Simulation summary

Bi3InS6 (R3m, no. 160) by r²SCAN+rVV10 -> bulk-to-shear modulus ratio 2.18, longitudinal speed of sound 3.07 km s⁻¹, transverse sound velocity 1.64 km s⁻¹, average sound velocity 1.83 km s⁻¹, Θ_D 186 K, κ_L,min 0.41 W/mK
Y2S3 (Ia-3) by r²SCAN+rVV10 -> bulk-to-shear modulus ratio 2.52, longitudinal speed of sound 5.46 km s⁻¹, transverse sound velocity 2.78 km s⁻¹, average sound velocity 3.11 km s⁻¹, Θ_D 316 K, κ_L,min 0.71 W/mK
V6MnGe (Pm-3, no. 200) by r2SCAN (remark: metallic, and in good metals electrons carry most of the heat) -> bulk-to-shear modulus ratio 1.63, longitudinal speed of sound 6.63 km s⁻¹, transverse sound velocity 3.85 km s⁻¹, average sound velocity 4.27 km s⁻¹, Θ_D 540 K, κ_L,min 1.4 W/mK
Cu3GaCr8Se16 (R3m, no. 160) by r2SCAN (remark: metallic, and in good metals electrons carry most of the heat) -> bulk-to-shear modulus ratio 2.51, longitudinal speed of sound 4.63 km s⁻¹, transverse sound velocity 2.37 km s⁻¹, average sound velocity 2.65 km s⁻¹, Θ_D 289 K, κ_L,min 0.70 W/mK